Relaxed structures from a DFT study of RuCp2 adsorbed on Si(111), with one H on each top Si atom

They can include metastable forms and reference structures, such as a clean host or a free molecule. Learned potentials proposed many of the starting structures, and made any amorphous part.

A slab (C10H28RuSi54), relaxed in r2SCAN+rVV10 with the first 27 atoms held:
93
Lattice="11.531 0 0 -5.7655 9.9862 0 0 0 31" pbc="T T F"
H 1.922 1.11 5
H 5.766 1.11 5
H 9.609 1.11 5
H 0 4.438 5
H 3.844 4.438 5
H 7.687 4.438 5
H -1.922 7.767 5
H 1.922 7.767 5
H 5.766 7.767 5
Si 1.922 1.11 6.496
Si 5.766 1.11 6.496
Si 9.609 1.11 6.496
Si 0 4.438 6.496
Si 3.844 4.438 6.496
Si 7.687 4.438 6.496
Si -1.922 7.767 6.496
Si 1.922 7.767 6.496
Si 5.766 7.767 6.496
Si 0 0 7.28
Si 3.844 0 7.28
Si 7.687 0 7.28
Si -1.922 3.329 7.28
Si 1.922 3.329 7.28
Si 5.766 3.329 7.28
Si -3.844 6.657 7.28
Si 0 6.657 7.28
Si 3.844 6.657 7.28
Si 0 -0.001 9.629
Si 3.846 0 9.627
Si 7.688 0 9.631
Si -1.922 3.329 9.629
Si 1.923 3.33 9.627
Si 5.768 3.33 9.63
Si -3.844 6.657 9.629
Si 0.002 6.658 9.63
Si 3.844 6.658 9.631
Si 0.003 2.22 10.411
Si 3.845 2.219 10.409
Si 7.689 2.218 10.419
Si -1.921 5.548 10.414
Si 1.923 5.547 10.419
Si 5.767 5.548 10.419
Si -3.841 8.877 10.411
Si 0.001 8.877 10.419
Si 3.845 8.876 10.421
Si 0.006 2.22 12.76
Si 3.846 2.219 12.757
Si 7.689 2.219 12.773
Si -1.922 5.547 12.765
Si 1.925 5.548 12.771
Si 5.767 5.547 12.773
Si -3.839 8.88 12.76
Si 0.003 8.878 12.771
Si 3.843 8.875 12.774
Si 1.927 1.111 13.525
Si 5.763 1.113 13.53
Si 9.618 1.113 13.525
Si 0.001 4.437 13.525
Si 3.846 4.432 13.531
Si 7.69 4.438 13.534
Si -1.921 7.766 13.525
Si 1.921 7.765 13.536
Si 5.774 7.771 13.525
H 1.928 1.111 15.021
H 5.747 1.126 15.025
H 9.642 1.127 15.021
H -0.011 4.427 15.022
H 3.85 4.411 15.025
H 7.693 4.439 15.03
H -1.935 7.76 15.022
H 1.913 7.761 15.031
H 5.798 7.784 15.021
H 7.955 0.052 16.23
H 4.022 6.862 16.233
H 1.69 5.522 16.462
H -0.139 8.692 16.462
C 3.53 6.596 17.155
C 1.713 9.747 17.154
C 2.296 5.887 17.277
C 0.481 9.034 17.277
Ru 2.079 7.859 18.181
C 7.968 0.029 18.468
C 4.007 6.885 18.47
H 8.878 0.557 18.71
C 2.009 5.737 18.668
H 4.919 7.407 18.713
C 0.208 8.863 18.668
H 1.148 5.241 19.088
H -0.652 8.367 19.089
C 3.066 6.354 19.406
C 1.272 9.469 19.404
H 3.143 6.407 20.48
H 1.357 9.509 20.479

A slab (C10H28RuSi54), relaxed in r2SCAN+rVV10 with the first 27 atoms held:
93
Lattice="11.531 0 0 -5.7655 9.9862 0 0 0 31" pbc="T T F"
H 1.922 1.11 5
H 5.766 1.11 5
H 9.609 1.11 5
H 0 4.438 5
H 3.844 4.438 5
H 7.687 4.438 5
H -1.922 7.767 5
H 1.922 7.767 5
H 5.766 7.767 5
Si 1.922 1.11 6.496
Si 5.766 1.11 6.496
Si 9.609 1.11 6.496
Si 0 4.438 6.496
Si 3.844 4.438 6.496
Si 7.687 4.438 6.496
Si -1.922 7.767 6.496
Si 1.922 7.767 6.496
Si 5.766 7.767 6.496
Si 0 0 7.28
Si 3.844 0 7.28
Si 7.687 0 7.28
Si -1.922 3.329 7.28
Si 1.922 3.329 7.28
Si 5.766 3.329 7.28
Si -3.844 6.657 7.28
Si 0 6.657 7.28
Si 3.844 6.657 7.28
Si -1.922 3.328 9.629
Si 1.922 3.327 9.628
Si 5.766 3.331 9.631
Si -0.001 6.657 9.627
Si 3.845 6.655 9.631
Si 7.685 6.655 9.63
Si -5.766 9.985 9.629
Si -1.921 9.983 9.627
Si 1.921 9.985 9.629
Si 0.001 2.218 10.416
Si 3.845 2.215 10.409
Si 7.687 2.218 10.416
Si -1.921 5.547 10.414
Si 1.92 5.548 10.412
Si 5.766 5.548 10.43
Si -3.842 8.875 10.413
Si 0 8.875 10.418
Si 3.843 8.875 10.415
Si 0.001 2.217 12.769
Si 3.844 2.216 12.756
Si 7.687 2.216 12.768
Si -1.92 5.545 12.764
Si 1.923 5.544 12.76
Si 5.762 5.543 12.788
Si -3.844 8.875 12.764
Si 0.002 8.875 12.771
Si 3.843 8.874 12.766
Si 1.926 1.107 13.526
Si 5.763 1.11 13.53
Si 9.61 1.106 13.528
Si 0.003 4.438 13.528
Si 3.835 4.428 13.527
Si 7.693 4.434 13.532
Si -1.922 7.764 13.527
Si 1.924 7.761 13.529
Si 5.766 7.769 13.532
H 1.931 1.108 15.022
H 5.758 1.113 15.026
H 9.61 1.104 15.024
H 0.005 4.44 15.024
H 3.797 4.4 15.013
H 7.721 4.425 15.027
H -1.927 7.761 15.024
H 1.926 7.757 15.026
H 5.769 7.803 15.026
H 6.439 5.96 16.75
C 5.548 5.428 17.047
H 4 7.045 17.132
H 6.257 3.31 17.217
C 5.452 4.025 17.297
C 4.256 6.004 17.252
C 3.361 4.956 17.63
C 4.1 3.732 17.658
H 2.309 5.067 17.845
H 3.705 2.757 17.898
Ru 4.944 5.113 19.116
H 7.226 6.556 20.235
C 6.34 6.012 20.525
H 4.774 7.611 20.622
H 7.077 3.905 20.711
C 5.041 6.571 20.729
C 6.261 4.608 20.776
C 4.913 4.299 21.135
C 4.159 5.512 21.107
H 3.109 5.612 21.334
H 4.532 3.322 21.389
